First-principles data

phonons at Γ and the response to a field (r2SCAN+rVV10) predicts that Sb2Te3 (space group Pnma, no. 62) has a static dielectric constant used in AMSET of 97.1 and an effective polar optical phonon energy ħω_po of 15 meV.
phonons at Γ and the response to a field (r2SCAN+rVV10) gives ordered Mg0.5Zn0.5Te (space group P-4m2, no. 115) a static dielectric constant used in AMSET of 8.8 and an effective polar optical phonon energy ħω_po of 29 meV.
phonons at Γ and the response to a field (r2SCAN) gives CdZn3Se4 (space group Pmn21) a static dielectric constant used in AMSET of 9.5 and an effective polar optical phonon energy ħω_po of 29 meV.
phonons at Γ and the response to a field (r2SCAN+rVV10) predicts that HgCd2Te3 (space group Cc, no. 9) has a static dielectric constant used in AMSET of 13.8 and an effective polar optical phonon energy ħω_po of 15 meV.
phonons at Γ and the response to a field (r2SCAN) gives Sr3AsP2 (space group P-62m, no. 189) (temperature: 600, bands: hse06, carriers: holes, doping: 19) a static dielectric constant used in AMSET of 11.5 and an effective polar optical phonon energy ħω_po of 27 meV.
phonons at Γ and the response to a field (r2SCAN+rVV10) gives ordered CdSe0.2S0.8 (space group R3m, no. 160) a static dielectric constant used in AMSET of 9.1 and an effective polar optical phonon energy ħω_po of 34 meV.
phonons at Γ and the response to a field (r2SCAN) predicts that HgZn2Te3 (space group Cc) has a static dielectric constant used in AMSET of 13.9 and an effective polar optical phonon energy ħω_po of 16 meV.
phonons at Γ and the response to a field (r2SCAN+rVV10) predicts that PtGeSe (space group Pca21) has a static dielectric constant used in AMSET of 23.9 and an effective polar optical phonon energy ħω_po of 26 meV.
phonons at Γ and the response to a field (r2SCAN+rVV10) gives GeTe2 (space group I-42d) a static dielectric constant used in AMSET of 14.9 and an effective polar optical phonon energy ħω_po of 9 meV.
phonons at Γ and the response to a field (r2SCAN+rVV10) gives CuHg2AlTe4 (space group I-4) (temperature: 900, bands: hse06, carriers: holes, doping: 19) a static dielectric constant used in AMSET of 16.9 and an effective polar optical phonon energy ħω_po of 12 meV.
phonons at Γ and the response to a field (r2SCAN+rVV10) predicts that Ga2Te2S (space group Cc) has a static dielectric constant used in AMSET of 11.5 and an effective polar optical phonon energy ħω_po of 24 meV.
phonons at Γ and the response to a field (r2SCAN) gives α-Mg2V2O7 (space group P21/c, no. 14) a static dielectric constant used in AMSET of 8.3 and an effective polar optical phonon energy ħω_po of 75 meV.
phonons at Γ and the response to a field (r2SCAN) gives AgZnGaSe3 (space group C2221, no. 20) (temperature: 900, bands: hse06, carriers: electrons, doping: 19) a static dielectric constant used in AMSET of 10.3 and an effective polar optical phonon energy ħω_po of 28 meV.
phonons at Γ and the response to a field (r2SCAN+rVV10) predicts that Ag2ZnSiTe4 (space group I-4, no. 82) has a static dielectric constant used in AMSET of 11.1 and an effective polar optical phonon energy ħω_po of 22 meV.
phonons at Γ and the response to a field (r2SCAN+rVV10) gives BaSr3Bi2O (space group I4mm, no. 107) (temperature: 600, bands: hse06, carriers: electrons, doping: 19) a static dielectric constant used in AMSET of 17.7 and an effective polar optical phonon energy ħω_po of 21 meV.
phonons at Γ and the response to a field (r2SCAN+rVV10) predicts that BaZnO2 (space group P3121, no. 152) (temperature: 300, carriers: electrons, doping: 19) has a static dielectric constant used in AMSET of 13.1 and an effective polar optical phonon energy ħω_po of 49 meV.